amorphous InGaZnO4 surface at a coverage of 6.9 OH per nm², O atom (bonded to Mo; accepting an H bond from O) of intact adsorbed MoO2Cl2, coverage 0.86 per nm² by HSE06 ΔSCF on r²SCAN+rVV10 geometries (remark: not checked against measurements; one small patch, and a learned potential made the glass; the surface is metastable, as it has a lower form; partly dissociated, with a bond stretched by over 18%; at best metastable, as a reacted form is lower; a bond of the surface opens) => ΔBE(O 1s) vs. O bonded to Mo in MoO2Cl2(g) -2.66 eV
F substituting for O in a stack of amorphous HfO2 sandwiched between TiN(111) electrodes, with 5.2 nm⁻² of excess O, 1.9 Å from the electrode's outer plane at interface 1, at a site bonded to 1 Hf + 3 Ti, 8.6×10¹³ per cm² by PBEsol (remark: one site in one model; the defect moves or rebonds away from this site) => Bader electron transfer from the defect to the electrode 0.20, Bader partial charge of F -0.81 e
ordered Hf0.5Zr0.5O2 (Pc, no. 7), N at an interstitial site (N_i), polar orthorhombic phase, Hf and Zr in alternate (001) planes, charge -2, spin 1/2, about C1 symmetry, nucleus: N with 1 O at 2.05 Å, 2 Zr at 2.11 to 2.27 Å and 2 Hf at 2.11 to 2.46 Å, part of the defect and with the most spin by HSE06 (remark: this charge is never the stable one) => principal component of A(¹⁴N) with the smallest absolute value -11.8 MHz, ¹⁴N HFC principal value Aii (second largest in magnitude) -12.2 MHz, ¹⁴N hyperfine A-tensor eigenvalue with the largest absolute value 82.6 MHz, core contribution to A_iso(¹⁴N) -32.6 MHz
gaseous SnClBr, name: bromochlorotin by ωB97M-V//ωB97X-D3(BJ) => Sn 5p weight in the excess-electron MO of the relaxed anion 87 %, Br 4p weight in the excess-electron MO of the relaxed anion 6 %, Cl 3p weight in the excess-electron MO of the relaxed anion 5 %, root-mean-square orbital radius r_rms of the excess electron (relaxed anion) 2.1 Å